First-principles data

Ga2PSb (P1), Al substituting for Ga (site 4 of 6), 1 in 12 by r2SCAN meta-GGA -> substitution energy -0.24 eV
BMg$_3$N$_3$ (P4/mmm, tetragonal), gallium substituting for boron, 1 in 8 by MACE-MPA-0 (machine-learned potential) -> substitution energy 3.08 eV
Al$_4$Co$_2$CuRu (C2/m, monoclinic), nickel substituting for cobalt, 1 in 8 by DFT (PBEsol) -> substitution energy -0.04 eV
Al$_5$Pt (I4/mcm, tetragonal), cobalt substituting for platinum, 1 in 4 by HSE06 hybrid DFT (remark: doubtful: it includes the strain energy of another functional's geometry) -> substitution energy 1.83 eV
cinnabar-type HgSe, tin substituting for selenium, 1 in 12 by DFT-LDA (remark: doubtful: it includes the strain energy of another functional's geometry) -> substitution energy 1.14 eV
In2Ga3Al3P8 (Pm), Cd substituting for In (site 1 of 2), 1 in 4 by HSE06 hybrid DFT -> substitution energy 1.38 eV
Li2CuO2 (C2/m), Cd substituting for Li, 1 in 12 by r2SCAN+rVV10 -> substitution energy 3.20 eV
AlCTi$_3$ (R-3m, rhombohedral), cadmium substituting for titanium, 1 in 21 by DFT-LDA (remark: doubtful: it includes the strain energy of another functional's geometry) -> substitution energy 2.88 eV
AsKS$_3$ (P1, triclinic), selenium substituting for sulfur (2-fold site), 1 in 18 by DFT-LDA (remark: doubtful: it includes the strain energy of another functional's geometry) -> substitution energy 0.54 eV
LaPd$_4$Zn$_8$ (C2/m, monoclinic), nickel substituting for zinc (14-fold site), 1 in 16 by r2SCAN+rVV10 -> substitution energy 0.33 eV
Cr$_4$HfZr (F-43m, cubic), molybdenum substituting for chromium, 1 in 16 by vdW-DF (remark: doubtful: it includes the strain energy of another functional's geometry) -> substitution energy -0.07 eV
AlBa$_2$In$_4$Mg$_3$ (C222, orthorhombic), tin substituting for magnesium (4-fold site), 1 in 9 by r2SCAN meta-GGA (remark: doubtful) -> substitution energy -0.18 eV
BiO$_3$Y (C2/c, monoclinic), arsenic substituting for bismuth, 1 in 8 by r2SCAN+D3(BJ) -> substitution energy -0.05 eV
TiV5Sn2 (P-4m2), Al substituting for Sn, 1 in 8 by PET-MAD-S 1.6 (machine-learned potential) -> substitution energy -0.17 eV
Co$_3$Sc$_4$Zn (P4/mmm, tetragonal), aluminum substituting for zinc, 1 in 4 by r2SCAN+rVV10 (remark: doubtful: it includes the strain energy of another functional's geometry) -> substitution energy -0.27 eV
AlGa$_2$N$_3$ (Cc, monoclinic), phosphorus substituting for nitrogen (site 2 of 3), 1 in 24 by WC (remark: doubtful: it includes the strain energy of another functional's geometry) -> substitution energy 2.57 eV
reidite (O$_4$SiZr) (I4$_1$/a, tetragonal), lanthanum substituting for zirconium, 1 in 4 by r2SCAN meta-GGA -> substitution energy 3.28 eV
chalcopyrite GeP$_2$Zn (I-42d, tetragonal), beryllium substituting for germanium, 1 in 10 by r2SCAN meta-GGA -> substitution energy 1.12 eV
Bi$_5$HfLa$_3$ (P6$_3$/mcm, hexagonal), niobium substituting for hafnium, 1 in 4 by r2SCAN meta-GGA -> substitution energy 1.02 eV
Ni$_2$Sn (P6$_3$/mmc, hexagonal), palladium substituting for nickel (11-fold site), 1 in 24 by DFT-LDA (remark: doubtful: it includes the strain energy of another functional's geometry) -> substitution energy 0.01 eV
Zn3Mo2O9 (P21/m), P substituting for O (site 5 of 7), 1 in 36 by r2SCAN+D3(BJ) -> substitution energy 5.29 eV
AsGa$_6$N$_3$P$_2$ (Pm, monoclinic), boron substituting for gallium (site 4 of 6), 1 in 12 by r2SCAN meta-GGA -> substitution energy 0.69 eV
Pt$_3$S$_4$SeTe, phosphorus substituting for sulfur (site 1 of 2) in a sheet, 1 in 16 by r2SCAN meta-GGA -> substitution energy 1.07 eV
CdZnSiO4 (Cm), Au substituting for Zn (3-fold site), 1 in 4 by DFT (PBEsol) -> substitution energy 4.34 eV